[vdW-DF-C09] 1T-Te2V: lowest optical phonon at the zone centre (negative if imaginary) = 106.1 cm⁻¹
[GGA-PBEsol] AlAsInP (P3m1), on the lattice of InGaPAs: lowest optical phonon at the zone centre (negative if imaginary) = 57.10 cm⁻¹
[PET-OMat-S (machine-learned potential)] Cd3HgS3Se (P3m1): lowest optical phonon at the zone centre (negative if imaginary) = 26.16 cm⁻¹
[GGA-PBE] CuIr2Ni (I4/mmm): lowest optical phonon at the zone centre (negative if imaginary) = 92.39 cm⁻¹
[PET-OMat-S (machine-learned potential)] Hf2N6NbZr3 (P3m1): lowest optical phonon at the zone centre (negative if imaginary) = 61.21 cm⁻¹
[rev-vdW-DF2] MgO4Sn3 (P4mm): lowest optical phonon at the zone centre (negative if imaginary) = 34.55 cm⁻¹
[r²SCAN] GaIn2P3 (I-4m2): lowest optical phonon at the zone centre (negative if imaginary) = 66.76 cm⁻¹
[PET-OMat-S (machine-learned potential)] AgAu2N (P4/mmm), -0.5% biaxial strain in the (001) plane: lowest optical phonon at the zone centre (negative if imaginary) = 10.95 cm⁻¹
[PET-OMat-S (machine-learned potential)] SSn, 2D slab, +1.5% biaxial strain in its plane: lowest optical phonon at the zone centre (negative if imaginary) = 53.37 cm⁻¹
[SevenNet-l3i5 (machine-learned potential)] Sr3NbZr2O9 (P4/mmm): lowest optical phonon at the zone centre (negative if imaginary) = -63.94 cm⁻¹
[GGA-PBE] Ca2ZnN2 (I4/mmm), -2.4% uniaxial strain along [110]: lowest optical phonon at the zone centre (negative if imaginary) = 147.6 cm⁻¹
[r²SCAN] AlPO4 (I-4): lowest optical phonon at the zone centre (negative if imaginary) = 126.2 cm⁻¹